Simulation summary

Formula & Space group & Theory & Remark & Energy of mixing from Ag3InAl2Se6 and Li3InAl2Se6 in the I-4 structure [meV/atom] \\
\hline
Li$_3$Ag$_3$In$_2$Al$_4$Se$_{12}$ & I-4 & DFT (LDA) & doubtful: it includes the strain energy of another functional's geometry & -3.469 \\